Calculated properties

InCl, (001) film, about 9 Å thick, with Ag for the outermost In by PBEsol → mean distance to the nearest neighbour 2.627 Å, height between the outermost atoms 6.448 Å, distance from a replaced site to the nearest atom of the rest of the film 2.589 Å
ordered W0.75Mo0.25S2 [P-6m2, no. 187], neutral Mo vacancy, 48-atom cell by PBE+D3(BJ) → mean outward shift of the defect site's first shell of neighbours -0.016 Å, largest shift of a host atom 0.028 Å